At the r²SCAN level, Ge₂Ru₂Y [No. 139] shows a net magnetic moment μ of 0.00 μ_B/atom.
At the r²SCAN level, SnSe (tin selenide) [No. 31] shows a net magnetic moment μ of 0.00 μ_B/atom.
At the r²SCAN level, B₂C₂ReW₂ [No. 186] shows a net magnetic moment μ of 0.00 μ_B/atom.
According to r²SCAN+U, LaMoO₃ [No. 62] has a net magnetic moment μ of 0.00 μ_B/atom.